First-principles data

ordered Cd0.125Zn0.875O (P3m1, trigonal), La_{Cd} center, 1 out of 4 | DFT (r2SCAN) | lattice parameter a 3.280 angstrom | c 21.37 angstrom | average nearest-neighbor distance at the 4-coordinate dopant site 2.256 angstrom | per-atom volume change ΔV/V0 1.224 %
CsFe2Se3(110) (Cmcm, orthorhombic), 22.1 Å thick film | hybrid DFT (HSE06) (remark: doubtful) | work function 3.93 eV
Pu3Al (P4mm, tetragonal), Sn_{Al} center, 1 out of 8 | DFT-PBEsol | density of electronic states g(E) within roughly 0.4 eV on either side of the Fermi level 2.473 states/eV per atom | cell spin magnetic moment 0.003 μ_B | maximum site-projected spin moment 3.760 μ_B
SrIr2Ge2 (I4/mmm) | PET-OMAD-S (machine-learned potential) | volume 18.6 Å³ per atom
KAuO2 (Cmcm), neutral K vacancy, 48-atom cell | DFT (r2SCAN) | cell spin magnetic moment 1 μ_B | maximum site-projected spin moment 0.043 μ_B
CaZnSbH (R-3m, rhombohedral) | hybrid DFT (HSE06) | lattice parameter a 4.380 angstrom | c 30.63 angstrom | mass density 4.467 g cm⁻³ | avg. NN distance rNN 2.253 angstrom | shortest interatomic distance 1.722 angstrom
CrB-type YSi(001), 5.7 Å thick film | DFT (LDA) | density of electronic states g(E) within roughly 0.2 eV on either side of the Fermi level 1.171 states/eV per atom
ordered Sr2.5Ca0.5Zn2(110) (P4/mmm, tetragonal), 8.2 Å thick film | DFT (r2SCAN) | avg. NN distance rNN 3.333 angstrom | geometric slab thickness excluding atomic radii 5.745 angstrom | shortest interatomic distance 3.177 angstrom
ordered In0.625Ga0.375Te0.125Se0.875 (P3m1, trigonal), Hg_{In} center (site 5 of 5), 1 out of 15 | HSE06+D3(BJ) | computed energy separation between the highest filled and lowest empty states 0.000 eV
Mg2CuAl(11-20) (P6_3/mmc, hexagonal), 10.9 Å thick film | HSEsol | computed energy gap 0.00 eV
BiInSe3(100) (Pnma, orthorhombic), 9.8 Å thick film | PBEsol+D3(BJ) | CBM depth below vacuum 4.96 eV
TaVCo (Ima2, orthorhombic) | DFT (r2SCAN) | formation energy from the elements -0.08 eV atom⁻¹